DFT (PBEsol) run on AuAg4CuSn4 (Pm), -1% biaxial strain in the (001) plane (remark: doubtful) finished: density of states within about 0.2 eV of the Fermi energy = 0.328 states/eV per atom
OFR2 run on Cr3C2 (P4/mbm) finished: density of states within about 0.2 eV of the Fermi energy = 0.906 states/eV per atom
WC run on MoP (P63/mmc) finished: density of states within about 0.2 eV of the Fermi energy = 0.425 states/eV per atom, average band velocity magnitude at E_F = 5.911 10⁵ m/s
HISS run on Al3Mo2 (I4/mmm), -2.4% (001) biaxial strain finished: density of states within about 0.2 eV of the Fermi energy = 0.293 states/eV per atom, average in-plane stress (tensile positive) = -8.672 GPa
DFT (PBEsol) run on Ti5C4N (Immm), +2.25% (010) biaxial strain finished: density of states within about 0.2 eV of the Fermi energy = 0.212 states/eV per atom, strain energy = 18.37 meV/atom, average in-plane stress (tensile positive) = 12.83 GPa
SCAN+rVV10 run on AlNb4 (Fmmm), uniaxially strained by -0.75% along [001] finished: density of states within about 0.2 eV of the Fermi energy = 0.922 states/eV per atom
r²SCAN+D3(BJ) run on ZnPt2Ge2 (P-3m1), at 6 gigapascals finished: density of states within about 0.2 eV of the Fermi energy = 0.368 states/eV per atom
DFT-LDA run on Sc4CSb2 (I4/mmm) finished: density of states within about 0.2 eV of the Fermi energy = 0.875 states/eV per atom
HSE06+D3(BJ) run on Nb2Se (P4/nmm), -2% (001) biaxial strain finished: density of states within about 0.2 eV of the Fermi energy = 0.428 states/eV per atom, strain energy = 18.10 meV/atom, average in-plane stress (tensile positive) = -8.798 GPa
DFT (PBEsol) run on La6InGe2 (P-62m), on the lattice of La6InSn2 finished: density of states within about 0.2 eV of the Fermi energy = 1.205 states/eV per atom
DFT (PBEsol) run on CuTiZr (P4/nmm) finished: density of states within about 0.2 eV of the Fermi energy = 0.674 states/eV per atom
HSE12s+SOC run on Zr5Ta (P-62m) finished: density of states within about 0.2 eV of the Fermi energy = 1.003 states/eV per atom